Computed values

Compound; Space group; System; Functional; Remark; Orbital moment m_orb of the most strongly magnetic element [μ_B]; Strain energy per atom [meV atom⁻¹]; Tension-positive uniaxial stress [GPa]
FePdS2; P-6m2, No. 187; ε_[0001] = -1%, uniaxial; r²SCAN; doubtful; 0.033; 1.734; -3.744